Cd5Hg2STe6 (Cm) (-2.4% biaxial strain in the (001) plane) was studied in Stillinger-Weber (force field), where its energy difference ΔE with respect to the unstrained lattice equals 8.529 meV/atom and its mean biaxial stress (tension positive) equals -1.760 GPa.
Within MACE-MPA-0+D3(BJ) (machine-learned potential), In2Si2O7 (Fd-3m, No. 227) (-1% biaxial strain in the (001) plane) is found to have an energy difference ΔE with respect to the unstrained lattice of 2.910 meV/atom and a mean biaxial stress (tension positive) of -4.890 GPa.
Within r2SCAN, Cd3SnSeTe3 (Amm2, No. 38) (+3% shear strain between [100] and [010]) is found to have an energy difference ΔE with respect to the unstrained lattice of 0.983 meV/atom and a τ_shear of 0.316 GPa.
Within r2SCAN, InCu3Au4 (I4/mmm, No. 139) (+2.4% uniaxial strain along [100], other dimensions held) (remark: doubtful) is found to have an energy difference ΔE with respect to the unstrained lattice of 4.049 meV/atom.
Ni7Pt (P-6m2, No. 187) (+1.2% biaxial strain in the (0001) plane) was studied in SevenNet-l3i5 (machine-learned potential), where its energy difference ΔE with respect to the unstrained lattice equals 3.329 meV/atom and its mean biaxial stress (tension positive) equals 3.734 GPa.
Within N12, Cu2ZnGeTe4 (I-42m) (-0.5% biaxial strain in the (110) plane) is found to have an energy difference ΔE with respect to the unstrained lattice of 0.526 meV/atom and a mean biaxial stress (tension positive) of -0.488 GPa.
CuCo3 (P-6m2, No. 187) (-1.6% biaxial strain in the (0001) plane) was studied in MEAM (force field), where its energy difference ΔE with respect to the unstrained lattice equals 6.491 meV/atom and its mean biaxial stress (tension positive) equals -5.915 GPa.
SnPb2S3 (Amm2, No. 38) (-1% uniaxial strain along [001]) was studied in rev-vdW-DF2, where its energy difference ΔE with respect to the unstrained lattice equals 0.497 meV/atom and its uniaxial stress (tension positive) equals -0.565 GPa.